DFT-r2SCAN gives orthorhombic Cs1 Na1 Sn2 (Pbca, No. 61) a ΔHf of -0.35 eV per atom. DFT-r2SCAN gives orthorhombic Rh1 Tc3 (Pmmn, No. 59) a ΔHf of -0.15 eV per atom. DFT-PBE predicts that TaTcSi (Pnma) has a ΔHf of -0.51 eV per atom. DFT-r2SCAN predicts that cubic Be4 Co1 Li1 (F4̄3m, No. 216) (ISPIN = 1) has a ΔHf of 0.02 eV per atom. r²SCAN+rVV10 predicts that tetragonal Cu3 P1 Te4 (I4̄2m, No. 121) has a ΔHf of -0.02 eV per atom. DFT-r2SCAN predicts that monoclinic As1 F6 Rb3 (C2/m, No. 12) has a ΔHf of -2.62 eV per atom. DFT-r2SCAN predicts that tetragonal Al1 Na1 S4 Si1 (I4̄, No. 82) has a ΔHf of -1.14 eV per atom. DFT-r2SCAN gives monoclinic Al1 Mg2 N5 Si2 (Cc, No. 9) a ΔHf of -1.34 eV per atom. DFT-PBE predicts that CuNbO3 (C2/m) has a ΔHf of -1.96 eV per atom. DFT-r2SCAN predicts that trigonal Cl2 K1 N1 Sr2 (P3̄m1, No. 164) has a ΔHf of -1.84 eV per atom. DFT-r2SCAN predicts that AcCuS2 (P21/c) has a ΔHf of -1.69 eV per atom. DFT-r2SCAN gives MgMnFe2As2 (P4mm) a ΔHf of -0.35 eV per atom.